With PET-OMat-S+D3(BJ) (machine-learned potential), we obtain for In6AsP5 (space group P31m, #157) an energy of formation of -0.18 eV per atom.

With r2SCAN+D4, we obtain for InGaO2 (space group R-3m) an energy of formation of -1.69 eV per atom.